compound & space group & case & functional & remark & result & lab value \\
\hline
Sr$_{3}$Cu$_{3}$Zn$_{8}$ & #71 & Al atom occupying a Zn lattice site (4-fold site), 6.25% Al doping & DFT-LDA & - & density of states within about 0.4 eV of the Fermi energy 0.436 states/eV per atom & - \\
SrAuP & #187 & (11$\bar{2}$0)-oriented surface, 6.4 Å thick & vdW-DF2 & - & density of states within about 0.2 eV of the Fermi energy 0.161 states/eV per atom & - \\
Ca$_{2}$TeF$_{2}$ & #139 & Na atom occupying a Ca lattice site, 1 of 10 replaced & vdW-DF-cx & doubtful: it includes the strain energy of another functional's geometry & energy of substitution 2.2 eV & - \\
CuCdHgAlS4 & I-4 & - & DFT-LDA & - & effective mass of electrons 0.11 mₑ & - \\
La$_{2}$Se$_{3}$ & #11 & (100)-oriented surface, 8.2 Å thick & r2SCAN meta-GGA & - & computed bandgap 1.8 eV & bulk La2Se3 (I-43d): band gap 2.3 eV \\
Nb3Pd2 & I4/mmm & (101) surface, 8.3 Å film & HSE06 hybrid DFT & doubtful: it includes the strain energy of another functional's geometry & γ$_{surf}$ 2.4 J/m2 & - \\
MgY$_{2}$Ag$_{5}$ & #139 & neutral Ag vacancy (next to 8 Ag, 2 Mg and 4 Y), 32-atom supercell, elemental reference states & r2SCAN+D3(BJ) & doubtful: it includes the strain energy of another functional's geometry & E$_{f}$ 1.1 eV & - \\
BaSrSe2O8 & R-3 & N substituting for O (3-fold site), 1 in 32 & r2SCAN meta-GGA & - & net spin magnetization integrated over the cell 1 μ_B; largest single-site spin moment (m$_{max}$) 0.638 μ_B & - \\
Ni$_{10}$Sn$_{3}$ & #176 & - & optB88-vdW & - & density of states within about 0.4 eV of the Fermi energy 1.151 states/eV per atom & - \\
LiCu$_{3}$ZrSe$_{4}$ & #215 & - & GGA-PBEsol & doubtful & reciprocal of the direction-averaged inverse hole effective mass 0.611 mₑ & - \\
Sc$_{2}$HfIn & #123 & - & HISS & - & density of states within about 0.4 eV of the Fermi energy 0.729 states/eV per atom & - \\
Y3Ni2Zn & P4/mmm & (101) surface, 9.7 Å film & r2SCAN meta-GGA & - & density of states within about 0.2 eV of the Fermi energy 0.681 states/eV per atom & - \\
SrTa2O6 & C2/m & (010) surface, 7.7 Å film & r2SCAN+rVV10 & - & γ$_{surf}$ 1.1 J/m2 & - \\
Ti$_{4}$Hf$_{2}$Ir$_{4}$Co$_{2}$Al$_{3}$Ga & #42 & - & r2SCAN meta-GGA & - & Ga–neighbour distance averaged over the 13 closest atoms 2.806 Å & - \\
In$_{2}$Al$_{2}$BAs$_{5}$ & #160 & Pb atom occupying an In lattice site (site 2 of 2), 1 of 8 replaced & HSE06 hybrid DFT & - & computed occupied-unoccupied gap 0.000 eV & - \\
MnFe2Ni3 & Amm2 & (010) surface, 5.2 Å film & HSE06 hybrid DFT & - & net spin moment 2.1 μ_B/atom & - \\